Relaxed structures from a DFT study of a Ga vacancy near the interface of HfO2 on GaN(0001)

They can include metastable forms and reference structures, such as a clean host or a free molecule. Learned potentials proposed many of the starting structures, and made any amorphous part.

A periodic cell (Ga74H4Hf36N75O73, charge -1), relaxed in r2SCAN:
262
Lattice="11.4785 0 0 -0.4415 11.47 0 0.3635 -0.1144 23.3649" pbc="T T T"
N 6.731 0.416 0.067
N 8.96 2.602 0.07
N 5.791 3.378 0.054
N 2.574 3.973 0.1
N 10.986 4.722 0.134
N 4.901 6.378 0.103
N 1.842 7.023 0.13
N 10.257 7.871 0.093
N 1.001 10.248 0.093
N 0.584 1.588 0.159
N 7.008 8.634 0.201
N 4.175 9.341 0.199
N 8.02 5.636 0.264
N 9.338 10.926 0.319
N 3.678 0.974 0.352
Ga 4.381 4.564 0.718
Ga 0.563 8.426 0.706
Ga 8.824 9.078 0.727
Ga 8.492 0.845 0.783
Ga 10.746 2.908 0.817
Ga 7.557 3.786 0.78
Ga 1.27 5.258 0.801
Ga 9.846 6.104 0.828
Ga 5.846 10.077 0.842
Ga 2.804 10.589 0.756
Ga 5.403 1.626 0.857
Ga 2.256 2.197 0.896
Ga 6.638 6.858 0.942
Ga 3.562 7.601 0.888
Ga -0.325 11.389 0.982
N 8.48 0.763 2.748
N 7.593 3.813 2.748
N 4.459 4.569 2.7
N 0.519 8.383 2.704
N 8.889 9.135 2.722
N 2.729 10.652 2.731
N 5.399 1.546 2.775
N 2.286 2.251 2.822
N 10.7 2.996 2.781
N 1.364 5.309 2.751
N 9.787 6.097 2.779
N 6.672 6.855 2.844
N 3.583 7.614 2.812
N 5.829 9.977 2.794
N -0.361 11.414 2.871
Ga 6.717 0.279 3.431
Ga 3.623 0.971 3.41
Ga 8.925 2.533 3.418
Ga 5.807 3.334 3.389
Ga 2.71 4.042 3.433
Ga 11.098 4.794 3.419
Ga 8.028 5.587 3.431
Ga 4.891 6.324 3.433
Ga 1.802 7.091 3.407
Ga 10.23 7.892 3.386
Ga 7.135 8.667 3.413
Ga 4.055 9.418 3.408
Ga 0.987 10.136 3.423
Ga 9.325 10.916 3.417
Ga 0.544 1.748 3.512
N 3.749 0.849 5.274
N 5.82 3.318 5.344
N 2.763 4.244 5.311
N 6.726 0.242 5.372
N 0.348 1.705 5.385
N 8.899 2.536 5.38
N 11.09 4.819 5.38
N 8.018 5.598 5.383
N 4.934 6.368 5.377
N 1.804 7.12 5.369
N 10.212 7.882 5.358
N 7.13 8.652 5.369
N 4.047 9.384 5.363
N 0.946 10.146 5.378
N 9.315 10.908 5.37
Ga 8.48 0.745 6.017
Ga 5.358 1.526 5.964
Ga 7.577 3.81 6.001
Ga 4.473 4.565 5.997
Ga 1.381 5.305 6.02
Ga 9.785 6.101 6.017
Ga 6.686 6.876 6.013
Ga 3.577 7.612 6
Ga 0.488 8.381 6.026
Ga 8.888 9.145 6.028
Ga 5.801 9.93 5.995
Ga 2.707 10.69 5.993
Ga 11.102 11.439 6.015
Ga 10.69 3.043 6.056
N 5.379 1.5 7.906
N 4.486 4.579 7.941
N 5.795 9.915 7.949
N 2.704 10.671 7.942
N 11.518 -0.026 7.968
N 8.461 0.726 7.975
N 10.649 3.056 8.027
N 7.575 3.803 7.956
N 1.365 5.345 7.987
N 9.768 6.105 7.985
N 6.672 6.879 7.978
N 3.571 7.626 7.967
N 0.475 8.385 7.987
N 8.882 9.154 7.99
N 2.245 2.281 8.076
Ga 3.586 1.021 8.482
Ga 5.791 3.277 8.533
Ga 2.712 4.037 8.517
Ga 6.678 0.223 8.579
Ga 0.525 1.755 8.581
Ga 8.88 2.508 8.591
Ga 11.088 4.848 8.648
Ga 7.994 5.597 8.59
Ga 4.897 6.355 8.597
Ga 1.81 7.123 8.611
Ga 7.115 8.667 8.639
Ga 4.033 9.415 8.588
Ga 0.932 10.188 8.569
Ga 9.343 10.927 8.649
Ga 10.186 7.883 8.655
N 3.64 1.004 10.447
N 6.689 0.204 10.533
N 5.804 3.259 10.463
N 2.761 4.058 10.491
N 7.969 5.589 10.545
N 0.923 10.198 10.51
N 0.535 1.759 10.6
N 8.878 2.484 10.569
N 4.873 6.363 10.57
N 1.787 7.124 10.604
N 10.172 7.882 10.621
N 7.104 8.683 10.597
N 4.02 9.419 10.551
N 9.361 10.931 10.62
N 11.092 4.862 10.668
Ga 5.379 1.494 11.149
Ga 2.358 2.272 11.083
Ga 10.66 3.031 11.083
Ga 7.534 3.784 11.058
Ga 4.516 4.533 11.121
Ga 1.461 5.282 11.139
Ga 6.658 6.899 11.147
Ga 0.456 8.452 11.129
Ga 2.697 10.727 11.073
Ga 8.428 0.67 11.174
Ga 3.557 7.662 11.191
Ga 11.564 -0.021 11.263
Ga 9.69 6.12 11.31
Ga 5.757 9.947 11.271
Ga 8.864 9.161 11.36
O 10.585 2.818 12.944
O 7.504 3.674 12.93
H 8.838 9.243 12.912
O 2.498 11.024 12.865
O 5.361 1.289 12.958
O 2.508 2.385 13.009
O 4.813 4.233 12.952
O 2.063 5.267 12.957
O 6.407 6.905 12.994
O 0.613 8.63 13.008
O 0.32 0.073 13.143
O 8.297 0.609 13.105
O 9.23 6.231 13.087
O 3.382 7.874 13.083
O 5.627 9.932 13.136
Hf 8.808 2.47 13.908
Hf 1.532 7.048 13.89
Hf 0.704 1.936 13.962
Hf 6.45 5.109 14.091
Hf 3.914 0.833 14.155
Hf 5.132 8.043 14.182
Hf 3.352 4.348 14.337
Hf 1.226 10.2 14.338
O 4.706 6.039 14.622
Hf 6.88 11.081 14.638
O 11.436 5.984 14.683
Hf 9.429 6.182 15.021
O 6.815 9.002 14.974
O 8.94 4.106 15.066
O 1.87 0.815 15.155
O 1.486 3.412 15.194
O 3.08 10.455 15.171
O 10.457 1.841 15.368
O 2.417 5.915 15.428
O 5.564 0.396 15.542
O 7.751 1.705 15.529
O 3.979 2.538 15.455
O 1.458 8.276 15.484
O 7.434 6.333 15.587
O 6.038 4.1 15.78
O 11.328 10.157 15.804
O 8.55 10.719 15.868
O 4.295 8.384 16.117
O 9.695 7.938 16.235
Hf 0.698 4.944 16.326
Hf 10.716 0.183 16.665
Hf 6.008 2.228 16.698
Hf 7.831 8.834 16.654
Hf 9.369 3.133 16.911
O 9.991 5.253 16.863
Hf 4.195 10.398 16.853
Hf 2.516 2.215 17.038
Hf 2.986 7.13 16.999
O 6.242 10.175 17.123
Hf -0.001 8.591 17.188
O 4.656 5.858 17.307
O 2.43 4.35 17.364
Hf 6.68 5.461 17.427
O 0.719 6.589 17.519
O 0.85 1.187 17.555
O 7.538 3.45 17.596
O 11.397 3.579 17.59
O 3.552 0.519 17.706
O 6.889 7.51 17.915
O 2.055 8.904 17.866
O 9.801 1.426 18.042
O 4.43 2.834 18.101
O 10.644 10.207 18.195
O 6.12 0.921 18.342
O 8.206 9.578 18.66
Hf 3.828 4.735 18.803
O 8.427 5.811 18.809
O 4.434 9.83 18.841
Hf 10.403 5.636 18.859
O 3.075 6.725 19.062
O 10.436 7.666 19.117
Hf 11.534 2.259 19.192
Hf 6.387 10.57 19.156
O 2.134 2.716 19.316
O 5.869 4.857 19.254
Hf 4.327 1.158 19.619
O 10.077 3.728 19.622
Hf 7.921 7.595 19.715
Hf 2.86 8.927 19.715
Hf 9.653 10.484 19.947
O 11.404 0.571 20.321
O 8.364 0.172 20.423
O 6.446 8.927 20.44
O 2.356 10.72 20.357
O 5.714 0.062 20.734
O 5.55 2.512 20.686
O 1.37 5.119 20.721
O 1.356 7.893 20.841
O 3.905 4.703 20.956
O 9.045 8.753 21.002
O 10.069 5.906 21.064
O 4.009 7.917 21.117
Hf 6.16 4.414 21.171
O 6.905 6.462 21.173
O 11.177 9.867 21.233
O 2.964 1.492 21.322
O 11.672 2.862 21.282
O 7.939 3.421 21.256
Hf 10.847 7.839 21.305
Hf 2.138 3.346 21.442
Hf 2.642 6.438 21.428
Hf 7.096 1.34 21.492
Hf 1.45 -0.055 21.622
Hf 9.993 3.928 21.667
Hf 5.787 8.027 22.064
H 8.282 5.762 22.638
H 3.991 0.966 22.699
H 9.799 10.813 22.672

A periodic cell (Ga74H4Hf36N75O73, charge +1), relaxed in r2SCAN:
262
Lattice="11.4785 0 0 -0.4415 11.47 0 0.3635 -0.1144 23.3649" pbc="T T T"
N 6.72 0.47 0.105
N 8.98 2.648 0.135
N 5.78 3.424 0.126
N 2.588 4.03 0.127
N 4.898 6.441 0.138
N 1.843 7.07 0.143
N 10.258 7.906 0.093
N 1.004 10.307 0.139
N 10.999 4.755 0.189
N 7.011 8.687 0.203
N 4.161 9.411 0.222
N 0.603 1.662 0.252
N 8.021 5.672 0.282
N 9.355 10.982 0.349
N 3.664 1.046 0.42
Ga 4.382 4.63 0.73
Ga 0.558 8.473 0.693
Ga 8.834 9.124 0.713
Ga 8.492 0.89 0.802
Ga 7.557 3.825 0.797
Ga 1.281 5.309 0.81
Ga 9.848 6.145 0.827
Ga 5.845 10.121 0.845
Ga 2.804 10.663 0.797
Ga 5.392 1.675 0.903
Ga 10.758 2.954 0.875
Ga 6.649 6.909 0.94
Ga 3.558 7.67 0.885
Ga 2.265 2.291 0.957
Ga -0.312 11.458 1.023
N 4.464 4.647 2.74
N 0.512 8.442 2.701
N 8.899 9.185 2.726
N 8.464 0.801 2.775
N 7.591 3.842 2.779
N 1.378 5.379 2.783
N 9.793 6.131 2.788
N 6.693 6.907 2.846
N 3.585 7.694 2.817
N 5.831 10.024 2.806
N 2.72 10.756 2.818
N 0.09 0.021 2.941
N 5.344 1.581 2.864
N 2.3 2.398 2.916
N 10.722 3.02 2.871
Ga 6.7 0.319 3.445
Ga 8.925 2.565 3.431
Ga 5.801 3.384 3.396
Ga 11.107 4.841 3.415
Ga 8.033 5.624 3.428
Ga 4.911 6.416 3.415
Ga 1.807 7.174 3.389
Ga 10.227 7.929 3.379
Ga 7.144 8.717 3.409
Ga 4.059 9.487 3.409
Ga 0.975 10.169 3.443
Ga 9.318 10.959 3.421
Ga 3.554 1.074 3.483
Ga 0.592 1.805 3.547
Ga 2.738 4.194 3.515
N 1.83 7.15 5.349
N 6.631 0.304 5.391
N 8.963 2.538 5.399
N 5.751 3.354 5.351
N 11.175 4.814 5.377
N 8.029 5.6 5.381
N 4.926 6.423 5.359
N 10.204 7.883 5.354
N 7.127 8.689 5.37
N 4.028 9.482 5.369
N 0.922 10.116 5.392
N 9.325 10.964 5.381
N 3.299 1.103 5.542
N 0.794 1.718 5.573
Ga 4.372 4.642 5.899
Ga 1.503 5.325 5.923
Ga 8.439 0.761 6.027
Ga 5.279 1.585 5.998
Ga 7.575 3.818 5.992
Ga 9.807 6.096 6.01
Ga 6.695 6.894 6.006
Ga 3.588 7.681 5.987
Ga 0.475 8.348 6.029
Ga 8.89 9.162 6.029
Ga 5.796 9.956 6.012
Ga 2.645 10.659 6.04
Ga 11.11 11.387 6.04
N 2.207 2.087 6.076
Ga 10.751 3.058 6.064
N 2.231 2.128 7.636
N 5.351 1.478 7.912
N 7.57 3.779 7.934
N 4.45 4.544 7.852
N 1.389 5.287 7.902
N 3.571 7.609 7.944
N 8.446 0.705 7.973
N 10.669 3.017 8.007
N 9.772 6.071 7.968
N 6.664 6.854 7.964
N 0.469 8.333 7.981
N 8.874 9.128 7.985
N 5.788 9.898 7.955
N 2.687 10.61 7.966
N 11.061 11.384 7.973
Ga 2.705 3.977 8.425
Ga 3.594 0.934 8.483
Ga 0.496 1.681 8.55
Ga 5.783 3.268 8.5
Ga 6.671 0.2 8.59
Ga 8.873 2.485 8.581
Ga 11.1 4.824 8.617
Ga 7.991 5.574 8.579
Ga 4.884 6.327 8.564
Ga 1.819 7.08 8.586
Ga 7.106 8.642 8.642
Ga 4.039 9.374 8.61
Ga 0.914 10.123 8.592
Ga 10.175 7.85 8.654
Ga 9.314 10.893 8.661
N 3.599 0.986 10.402
N 5.794 3.238 10.42
N 2.736 3.973 10.382
N 6.673 0.182 10.53
N 0.554 1.728 10.514
N 8.874 2.457 10.545
N 7.962 5.559 10.525
N 4.856 6.321 10.53
N 0.912 10.156 10.512
N 11.095 4.826 10.624
N 1.786 7.079 10.565
N 10.164 7.849 10.608
N 7.094 8.656 10.593
N 4.015 9.389 10.556
N 9.349 10.907 10.619
Ga 10.661 2.996 11.049
Ga 7.525 3.756 11.046
Ga 5.359 1.478 11.118
Ga 2.342 2.234 11.113
Ga 4.496 4.495 11.079
Ga 1.464 5.235 11.097
Ga 6.645 6.864 11.132
Ga 0.45 8.404 11.122
Ga 2.686 10.691 11.071
Ga 8.413 0.647 11.182
Ga 3.55 7.623 11.184
Ga 11.558 -0.053 11.254
Ga 9.685 6.084 11.293
Ga 5.751 9.921 11.285
Ga 8.856 9.126 11.363
O 2.489 11.018 12.847
O 5.312 1.288 12.915
O 10.587 2.756 12.899
O 7.496 3.637 12.912
O 4.79 4.213 12.903
O 2.061 5.237 12.902
H 8.841 9.21 12.912
O 2.473 2.385 12.993
O 6.395 6.877 12.972
O 0.615 8.597 12.989
O 0.321 0.066 13.117
O 8.278 0.585 13.102
O 9.232 6.194 13.064
O 3.382 7.836 13.066
O 5.616 9.912 13.142
Hf 8.808 2.445 13.9
Hf 1.526 7.014 13.877
Hf 0.683 1.912 13.989
Hf 6.442 5.081 14.073
Hf 3.913 0.807 14.156
Hf 5.134 8.02 14.177
Hf 3.343 4.323 14.308
Hf 1.228 10.172 14.327
O 4.702 6 14.603
O 11.434 5.953 14.669
Hf 6.885 11.057 14.659
O 8.964 4.08 15.045
Hf 9.426 6.166 15.004
O 6.829 8.976 14.967
O 1.884 0.79 15.141
O 3.084 10.419 15.147
O 1.479 3.392 15.201
O 10.464 1.821 15.364
O 3.973 2.528 15.43
O 2.415 5.885 15.406
O 5.557 0.384 15.53
O 7.759 1.684 15.528
O 1.452 8.257 15.459
O 7.429 6.297 15.559
O 6.043 4.071 15.764
O -0.136 10.153 15.803
O 8.564 10.708 15.873
O 4.299 8.352 16.103
O 9.702 7.926 16.219
Hf 0.691 4.934 16.326
Hf 7.849 8.827 16.649
Hf 10.726 0.167 16.685
Hf 6.012 2.211 16.694
Hf 4.185 10.366 16.842
Hf 9.365 3.119 16.902
O 9.969 5.255 16.855
Hf 2.536 2.209 17.025
Hf 2.986 7.099 16.99
O 6.241 10.177 17.098
Hf 0.007 8.573 17.174
O 4.655 5.831 17.302
O 2.419 4.335 17.372
Hf 6.678 5.446 17.409
O 0.744 6.588 17.491
O 0.855 1.216 17.552
O 7.541 3.439 17.586
O 11.365 3.615 17.639
O 3.562 0.506 17.696
O 2.082 8.896 17.838
O 6.907 7.492 17.896
O 9.812 1.423 18.048
O 4.43 2.822 18.091
O 10.659 10.192 18.202
O 6.13 0.926 18.357
O 8.21 9.575 18.652
Hf 3.824 4.718 18.809
O 8.411 5.781 18.834
O 4.443 9.821 18.832
Hf 10.377 5.593 18.862
O 3.084 6.716 19.066
O 10.448 7.627 19.112
Hf 6.39 10.569 19.138
Hf 11.543 2.262 19.209
O 5.873 4.838 19.246
O 2.156 2.722 19.353
Hf 4.323 1.145 19.62
O 10.068 3.7 19.67
Hf 7.914 7.586 19.71
Hf 2.865 8.916 19.697
Hf 9.656 10.477 19.952
O 11.409 0.569 20.331
O 2.346 10.716 20.333
O 8.364 0.159 20.434
O 6.452 8.927 20.427
O 5.708 0.046 20.733
O 5.538 2.503 20.708
O 1.376 5.12 20.767
O 1.366 7.895 20.838
O 3.922 4.71 20.967
O 9.052 8.74 20.987
O 10.07 5.89 21.088
O 4.012 7.937 21.128
Hf 6.164 4.409 21.151
O 6.886 6.472 21.185
O 11.182 9.86 21.247
O 11.686 2.854 21.318
O 7.934 3.396 21.299
Hf 10.854 7.824 21.285
O 2.965 1.473 21.359
Hf 2.655 6.445 21.438
Hf 7.085 1.321 21.486
Hf 2.149 3.344 21.46
Hf 1.464 -0.065 21.611
Hf 9.999 3.92 21.696
Hf 5.79 8.055 22.058
H 8.285 5.779 22.651
H 9.833 10.89 22.702
H 3.954 1.041 22.766

A periodic cell (Ga74H4Hf36N75O73, charge +1), relaxed in r2SCAN:
262
Lattice="11.4785 0 0 -0.4415 11.47 0 0.3635 -0.1144 23.3649" pbc="T T T"
N 6.671 0.42 0.102
N 8.928 2.591 0.094
N 5.744 3.37 0.117
N 4.862 6.368 0.143
N 10.232 7.862 0.101
N 0.975 10.246 0.144
N 0.535 1.572 0.195
N 2.543 3.944 0.157
N 10.97 4.704 0.183
N 1.814 7.005 0.158
N 6.966 8.628 0.213
N 4.126 9.349 0.24
N 7.991 5.631 0.277
N 9.296 10.914 0.333
N 3.621 0.988 0.423
Ga 4.337 4.556 0.749
Ga 0.536 8.416 0.706
Ga 8.789 9.06 0.711
Ga 8.446 0.834 0.78
Ga 10.709 2.889 0.834
Ga 7.522 3.782 0.776
Ga 1.253 5.241 0.828
Ga 9.821 6.097 0.824
Ga 2.771 10.604 0.8
Ga 5.351 1.625 0.904
Ga 6.603 6.848 0.948
Ga 3.532 7.605 0.9
Ga 5.807 10.071 0.85
Ga 2.179 2.185 0.952
Ga -0.372 11.379 0.999
N 8.415 0.749 2.749
N 0.503 8.376 2.721
N 8.85 9.107 2.718
N 10.642 2.974 2.815
N 7.548 3.815 2.751
N 4.387 4.55 2.781
N 1.363 5.278 2.82
N 9.768 6.086 2.785
N 3.554 7.626 2.838
N 5.794 9.969 2.809
N 2.703 10.707 2.827
N 5.311 1.546 2.86
N 2.145 2.224 2.915
N 6.635 6.838 2.857
N 11.051 11.394 2.903
Ga 6.661 0.269 3.433
Ga 8.853 2.521 3.395
Ga 5.784 3.342 3.41
Ga 11.066 4.777 3.405
Ga 8.006 5.584 3.425
Ga 4.856 6.327 3.439
Ga 1.784 7.082 3.413
Ga 10.207 7.882 3.376
Ga 7.098 8.652 3.41
Ga 4.026 9.43 3.42
Ga 0.951 10.132 3.422
Ga 9.247 10.885 3.394
Ga 3.529 1.036 3.48
Ga 2.661 3.976 3.475
Ga 0.394 1.704 3.616
N 9.266 10.904 5.346
N 6.637 0.252 5.377
N 8.873 2.504 5.356
N 5.858 3.341 5.361
N 11.112 4.737 5.369
N 8.028 5.603 5.378
N 4.882 6.35 5.39
N 1.815 7.044 5.383
N 10.221 7.868 5.35
N 7.102 8.649 5.37
N 3.991 9.472 5.384
N 0.921 10.201 5.377
N 3.486 1.287 5.535
N 2.773 3.775 5.538
Ga 11.473 0.047 5.902
Ga 10.681 2.918 5.939
Ga 8.421 0.726 6
Ga 5.395 1.588 6.011
Ga 7.618 3.821 6.003
Ga 4.537 4.556 6.035
Ga 1.376 5.237 6.037
Ga 9.803 6.078 6.005
Ga 6.677 6.869 6.012
Ga 3.566 7.648 6.011
Ga 0.492 8.375 6.012
Ga 8.88 9.129 6.018
Ga 5.784 9.928 6.011
Ga 2.656 10.761 6.022
N 2.462 2.336 6.056
N 2.426 2.32 7.62
N 11.568 0.014 7.864
N 8.49 0.725 7.947
N 5.453 1.52 7.93
N 10.721 3.033 7.92
N 7.639 3.812 7.948
N 2.736 10.705 7.943
N 4.563 4.602 7.958
N 1.413 5.33 7.975
N 9.811 6.102 7.963
N 6.708 6.889 7.97
N 3.599 7.643 7.965
N 0.509 8.393 7.962
N 8.918 9.163 7.973
N 5.821 9.921 7.956
Ga 3.686 1.022 8.482
Ga 0.602 1.77 8.466
Ga 2.798 4.079 8.493
Ga 0.952 10.2 8.531
Ga 6.73 0.217 8.597
Ga 8.936 2.5 8.557
Ga 5.871 3.296 8.559
Ga 11.119 4.835 8.613
Ga 8.035 5.609 8.589
Ga 4.942 6.39 8.613
Ga 1.84 7.133 8.604
Ga 10.218 7.886 8.639
Ga 7.152 8.676 8.642
Ga 4.062 9.424 8.598
Ga 9.384 10.944 8.607
N 3.658 1.038 10.405
N 2.792 4.036 10.428
N 6.725 0.211 10.534
N 0.622 1.781 10.455
N 8.928 2.487 10.524
N 5.853 3.271 10.469
N 8.005 5.6 10.534
N 4.047 9.434 10.548
N 0.954 10.209 10.461
N 11.127 4.854 10.62
N 4.902 6.375 10.571
N 1.819 7.126 10.577
N 10.208 7.887 10.593
N 7.14 8.691 10.594
N 9.41 10.95 10.572
Ga 10.714 3.02 11.032
Ga 5.419 1.508 11.145
Ga 2.394 2.282 11.112
Ga 7.592 3.793 11.055
Ga 4.553 4.541 11.11
Ga 1.492 5.281 11.105
Ga 0.488 8.462 11.105
Ga 2.722 10.742 11.053
Ga 11.612 0.002 11.208
Ga 8.472 0.676 11.161
Ga 6.697 6.906 11.161
Ga 3.581 7.673 11.197
Ga 9.73 6.126 11.294
Ga 8.909 9.175 11.337
Ga 5.79 9.951 11.277
O 2.518 11.046 12.836
O 5.369 1.288 12.941
O 10.62 2.775 12.88
O 7.538 3.675 12.918
O 4.813 4.223 12.932
O 2.074 5.27 12.917
H 8.895 9.28 12.886
O 2.501 2.412 12.995
O 6.427 6.898 12.997
O 0.643 8.638 12.974
O 0.358 0.105 13.077
O 8.322 0.609 13.082
O 9.274 6.251 13.064
O 3.397 7.873 13.077
O 5.65 9.932 13.132
Hf 8.84 2.465 13.897
Hf 1.533 7.046 13.881
Hf 0.705 1.937 13.982
Hf 6.45 5.093 14.089
Hf 3.937 0.825 14.159
Hf 5.143 8.035 14.188
Hf 3.35 4.347 14.322
Hf 1.244 10.204 14.316
O 4.71 6.027 14.609
Hf 6.891 11.086 14.621
O 11.443 5.985 14.678
O 8.994 4.101 15.045
Hf 9.432 6.195 15.007
O 6.82 9.008 14.981
O 1.901 0.809 15.133
O 3.102 10.439 15.141
O 1.487 3.418 15.197
O 10.476 1.836 15.35
O 3.984 2.539 15.434
O 2.42 5.913 15.415
O 5.576 0.389 15.541
O 7.762 1.712 15.505
O 1.451 8.29 15.458
O 7.437 6.305 15.571
O 6.04 4.088 15.777
O -0.136 10.182 15.784
O 8.549 10.733 15.872
O 4.297 8.368 16.114
O 9.698 7.953 16.218
Hf 0.693 4.956 16.33
Hf 10.716 0.182 16.676
Hf 6.018 2.219 16.701
Hf 7.839 8.855 16.662
Hf 9.368 3.143 16.901
O 9.971 5.28 16.863
Hf 4.189 10.378 16.852
Hf 2.537 2.217 17.021
Hf 2.985 7.115 17.003
O 6.231 10.169 17.139
Hf 0.006 8.598 17.156
O 4.648 5.845 17.313
O 2.417 4.348 17.371
Hf 6.673 5.456 17.422
O 0.852 1.225 17.54
O 0.738 6.613 17.493
O 7.543 3.448 17.588
O 11.369 3.627 17.633
O 3.554 0.515 17.694
O 2.071 8.91 17.847
O 6.905 7.5 17.9
O 9.808 1.44 18.038
O 4.429 2.833 18.086
O 10.638 10.199 18.189
O 6.117 0.929 18.361
O 8.195 9.579 18.673
Hf 3.813 4.723 18.813
O 8.399 5.783 18.841
O 4.42 9.836 18.85
Hf 10.369 5.606 18.87
O 3.066 6.718 19.074
O 10.414 7.634 19.131
Hf 11.537 2.265 19.197
Hf 6.371 10.572 19.165
O 2.163 2.715 19.344
O 5.855 4.846 19.258
Hf 4.305 1.154 19.62
O 10.053 3.7 19.654
Hf 7.904 7.588 19.716
Hf 2.844 8.928 19.71
Hf 9.639 10.482 19.953
O 11.402 0.566 20.311
O 2.321 10.718 20.348
O 8.348 0.167 20.448
O 6.428 8.92 20.444
O 5.687 0.056 20.744
O 5.517 2.508 20.703
O 1.352 5.112 20.744
O 1.335 7.897 20.847
O 3.89 4.705 20.982
O 9.025 8.746 21.006
O 10.053 5.883 21.093
O 3.981 7.927 21.137
Hf 6.133 4.412 21.167
O 6.87 6.463 21.189
O 11.673 2.852 21.301
O 7.906 3.41 21.294
Hf 10.824 7.825 21.295
O 11.15 9.864 21.258
O 2.944 1.471 21.364
Hf 2.614 6.442 21.433
Hf 7.06 1.328 21.504
Hf 2.138 3.337 21.453
Hf 1.429 -0.061 21.624
Hf 9.973 3.909 21.678
Hf 5.764 8.021 22.059
H 8.258 5.755 22.649
H 9.772 10.806 22.687
H 3.923 0.991 22.769
